Calculated properties

MgPbSnTe3 (space group P3m1), -3% uniaxial strain along [0001] by r2SCAN => energy relative to the unstrained cell 4.370 meV/atom, uniaxial stress, positive in tension -1.440 GPa
ordered TiRhGa0.5Al0.5 (space group P-6m2) by PBEsol => calculated band gap 0.0 eV
La3AuO6 (space group P2/m) by evGW0@r2SCAN => calculated smallest direct gap 3.833 eV
cadmium monosulfide (CdS) (space group R-3m) by M06-SX => mean electron mass 0.16 m_e; vs expt.: CdS (wurtzite, P63mc): electron mass 0.205 m_e (single crystal, exciton magneto-absorption)
InAg2SnBi (space group C2/m) by PBEsol => density of states within about 0.2 eV of the Fermi level 0.392 states/eV per atom, shear modulus (Hill average) 11.54 GPa, Young's modulus (Hill average) 32.60 GPa, Poisson's ratio (Hill average) 0.413, longitudinal speed of sound in a polycrystal 2.947 km/s, transverse speed of sound in a polycrystal 1.137 km/s
Pt5CuP (space group P4/mmm), -1.5% biaxial strain in the (001) plane by r2SCAN => density of states within about 0.2 eV of the Fermi level 0.662 states/eV per atom, energy relative to the unstrained cell 7.455 meV/atom, mean in-plane stress, positive in tension -5.710 GPa
C7H3F2N (space group P21/m), at 1 GPa by HSE06+D3(BJ) => calculated smallest direct gap 4.421 eV
YAgSSe (space group P21), at 6 GPa by HSE06 => lattice constant a 4.038 Å, lattice constant b 6.504 Å, lattice constant c 6.498 Å, density 5.992 g/cm³, mean distance to the nearest neighbour 2.622 Å, shortest distance from Y to its first shell of neighbours 2.677 Å